DD-PBE0 predicts that orthorhombic Ca4SeTe3 (space group No. 65) has a calculated E_gap of 2.54 eV.

HSE06 gives tetragonal Cs3RbTe2 (space group No. 115) a calculated E_gap of 2.51 eV.